First-principles data

According to PET-OMat-S (machine-learned potential), GeSi3O8 in P2/m, no. 10 has a volume of 8 Å³/atom.

At the RPBE level, RuCuAl in F-43m (-3% biaxial strain in the (111) plane) shows a volume of 15 Å³/atom.